Simulation summary

crystal; space group; case; theory; result
rhombohedral In3Al2NAs4; R3m, #160; -; PET-OMAD-S (machine-learned potential); lowest zone-center optical phonon frequency (negative if imaginary) 31.10 cm⁻¹
rhombohedral ordered Cd0.25Zn0.75Se; R3m, #160; at 3 gigapascals; r²SCAN; lowest zone-center optical phonon frequency (negative if imaginary) 29.52 cm⁻¹
orthorhombic ordered InAs0.6Sb0.4; Imm2, #44; -; r²SCAN; "lowest zone-center optical phonon frequency (negative if imaginary) 38.06 cm⁻¹; isotropic average of the lattice thermal conductivity tensor at 300 K 10.87 W m⁻¹ K⁻¹; κl,avg (300 K, no isotope scattering) 10.90 W m⁻¹ K⁻¹"
rhombohedral ordered Mg0.5Cd0.25Zn0.25Te; R3m, #160; -; HSE06; lowest zone-center optical phonon frequency (negative if imaginary) 26.32 cm⁻¹
AgAl4; R-3m; -1% uniaxial strain along [11-20]; PBEsol; lowest zone-center optical phonon frequency (negative if imaginary) 73.59 cm⁻¹
AgZnGaS3; Cm; -; HSE06; lowest zone-center optical phonon frequency (negative if imaginary) 48.82 cm⁻¹
monoclinic ordered SrZn1.5Cd0.5O3; C2, #5; -; PBEsol; lowest zone-center optical phonon frequency (negative if imaginary) -36.80 cm⁻¹
tetragonal LaRhP; I41md, #109; ε_[110] = -2.4%, uniaxial; MACE-MPA-0 (machine-learned potential); lowest zone-center optical phonon frequency (negative if imaginary) 66.83 cm⁻¹
tetragonal Sr3Sc2O5S; P4/mmm, #123; -; MACE-MPA-0 (machine-learned potential); lowest zone-center optical phonon frequency (negative if imaginary) -39.03 cm⁻¹
tetragonal ordered In0.2Ga0.4Al0.4As; I-4m2, #119; ε = +3% along [110], all other strain components zero; SevenNet-0 (machine-learned potential); lowest zone-center optical phonon frequency (negative if imaginary) 49.87 cm⁻¹
VPd; Pmma; -; MACE-MPA-0 (machine-learned potential); lowest zone-center optical phonon frequency (negative if imaginary) 66.70 cm⁻¹
tetragonal MnGaGe; P4/nmm, #129; ε_[100] = -2.4%, uniaxial; PBEsol; lowest zone-center optical phonon frequency (negative if imaginary) 90.80 cm⁻¹
orthorhombic IrPS; Pmn21, #31; -; r²SCAN; "lowest zone-center optical phonon frequency (negative if imaginary) 132.9 cm⁻¹; isotropic average of the lattice thermal conductivity tensor at 300 K 55.22 W m⁻¹ K⁻¹; κl,avg (300 K, no isotope scattering) 56.40 W m⁻¹ K⁻¹"
tetragonal V4NiZn; P4/mmm, #123; -; HSE06; lowest zone-center optical phonon frequency (negative if imaginary) 80.93 cm⁻¹
triclinic TiAgCl6; P-1, #2; -; SevenNet-l3i5 (machine-learned potential); lowest zone-center optical phonon frequency (negative if imaginary) 34.12 cm⁻¹
tetragonal ordered Cs0.5K0.5HBr2; I422, #97; at the lattice parameters of CsKH2Cl4; SevenNet-0+D3(BJ) (machine-learned potential); lowest zone-center optical phonon frequency (negative if imaginary) -389.8 cm⁻¹